First-principles data

According to r²SCAN + harmonic transition-state theory, a-Al₂O₃/a-InGa₃Zn₂O₈ interface with a nearby oxygen vacancy (1.2 Å into the amorphous Al2O3 from interface 1, total charge 0, reaction: the O vacancy + H2 → 2 H on its cations) (remark: one path at one site in one model; only H's modes are counted; no tunnelling; not checked against measurements) has a H/D KIE for the forward step at 125 °C of 1.6 and a H/D KIE for the forward step at 400 °C of 1.6.
At the transition-state theory on rev-vdW-DF2//r²SCAN+rVV10 level, the reaction SiH3(NSi2H6) → SiH3* + NSi2H6* on bare W(110) (1.13 nm² cell, gas at 10 Pa) (remark: this method missed its lab check on sticking probabilities; with estimated vibrations) shows a log10 of the forward rate constant from the adsorbed state (s⁻¹) at 250 °C of 7.9.
At the HSE06+D3(BJ)//r²SCAN+rVV10 level, a single Ir adatom on chlorinated monoclinic HfO2(-111), with 2.3 terminal Cl and 6.9 bridging Cl per nm² (including any reaction with the surface) (remark: the same calculation in r2SCAN+rVV10 missed its lab check; it reacts with the surface, and a lower structure may well be missing) shows an energy gain on adsorption of an isolated atom, E(slab) + E(free atom) − E(adatom/slab) of 3.83 eV.
At the r²SCAN level, an O atom (bonded to 2 Ga and 1 Zn; 3.64 Å from the defect) at interstitial H (charge -1; as a hydroxyl; nearest metals Ga at 2.3 Å, Zn at 2.8 Å, Ga at 3.0 Å, Ga at 3.1 Å and Ga at 3.1 Å) in amorphous Ga-Zn oxide (Ga:Zn = 5:1) (remark: not checked against measurements; a learned potential made the glass; metals trap two of the electrons, and in HSE06 such forms are almost never as stable as charge +1; without the cell's charged background, about 0.2 eV higher per unit of positive charge; with the core hole its sign may differ) shows an initial-state O 1s binding energy relative to the average for oxygen in the defect-free film of 0.09 eV and an O 1s binding energy shift in the initial-state approximation, relative to the same atom without the defect of -0.20 eV.
According to r²SCAN + dilute-defect thermodynamics, an Al-on-Zr antisite defect in Zr₄Al₃ in P6/mmm, no. 191 (site of multiplicity 2 and symmetry -6m2) (remark: not checked against measurements; uses lower magnetic states in which it wasn't relaxed) has an E_f^eff (300 °C, stoichiometric) of 1.58 eV, an effective defect formation energy E_f,eff from the local Arrhenius slope of concentration at 300 °C, off-stoichiometric with 0.2 at.% excess Al of -0.01 eV and an effective defect formation energy E_f,eff from the local Arrhenius slope of concentration at 300 °C, off-stoichiometric with 0.2 at.% excess Zr of 3.17 eV.
According to optB88-vdW//rev-vdW-DF2, an adlayer of SiH3 on Co/Si-terminated CoSi2(110) (1.21 nm² cell) (remark: not checked against measurements) has an average formation energy per adsorbate at a coverage of 0.8 nm⁻², relative to gas-phase SiH₄ and H₂ of -0.95 eV, an average formation energy per adsorbate at a coverage of 2.5 nm⁻², relative to gas-phase SiH₄ and H₂ of -0.97 eV, an average formation energy per adsorbate at a coverage of 3.3 nm⁻², relative to gas-phase SiH₄ and H₂ of -0.97 eV, an average formation energy per adsorbate at a coverage of 4.1 nm⁻², relative to gas-phase SiH₄ and H₂ of -0.96 eV, an average formation energy per adsorbate at a coverage of 4.9 nm⁻², relative to gas-phase SiH₄ and H₂ of -0.96 eV and an average formation energy per adsorbate at a coverage of 5.8 nm⁻², relative to gas-phase SiH₄ and H₂ of -0.82 eV.
According to r²SCAN + T-matrix and Boltzmann transport, interstitial F in silicon-I (charge -1, no free-carrier scattering, 1e20 defects/cm³, 300 K, relaxation-time approximation) (remark: this method missed its lab check on dopants that give free carriers) has a 50% accumulation frequency of the lattice thermal conductivity of 1.7 THz and a phonon mean free path ℓ at which the normalised accumulated κ is 50% of 1500 nm.
At the ωB97M-V/C-PCM//B3LYP-D4 level, the aqueous cleavage of the Si-N bond of Si(OH)3-NH2 (a cluster model of silicon nitride) by OH⁻ (1 further explicit water, etchant at 1 mol/L, associative path) (remark: this method missed its lab check; with so few waters the separated reactants lie too high, so the etchant seems too reactive) shows a relative free energy of the product complex (PC) at 25 °C, with the sum of the isolated reactants set to zero of -73.4 kJ/mol.
According to ωB97M-V//ωB97X-D3(BJ), gaseous GaBr3(C2H4) (name: tribromo(ethylene)gallium) has a Br 4p weight in the hole orbital created by vertical ionization of 99 % and a r_rms of the orbital vacated on vertical ionisation of 2.2 Å.
According to HSE06 + a hydrogenic model with r²SCAN's band mass, B on Zn's site in wurtzite ZnO in P63mc (remark: the host's gap may be too narrow; this method missed its lab check) has a (+/0) level relative to the valence band maximum of 2.51 eV and a (+/0) level's depth below the conduction band minimum of 0.03 eV.
At the r²SCAN+rVV10 level, an unsupported (112) nanosheet comprising 8 cationic layers of t-ZrO₂ (P42/nmc) (indexed on a 3.6 × 3.6 × 5.2 Å cell, with 1 × (O replaced by NH) on each face per 37 Å² cell) (remark: the same calculation in HSE06 missed its lab check; it may have no barrier to the lower form; sensitive to the arrangement of H; only metastable; the k-mesh can miss a band edge) shows a bulk-referenced ionization potential (average of the two surfaces) of 7.14 eV.
At the GGA-PBEsol level, interstitial Cu in magnesium oxide (MgO) in Fm3̄m, no. 225 (in the lowest form on its migration path) (remark: not checked against measurements) shows an isotropic elastic dipole in charge state +1 with the Fermi level at the VBM (positive for lattice expansion) of 20.7 eV.